Computed values

Mg2Ga (Pnma) / r2SCAN+rVV10 (remark: doubtful: it includes the strain energy of another functional's geometry) / relative total energy (P-62c phase taken as zero): 6.73 meV per atom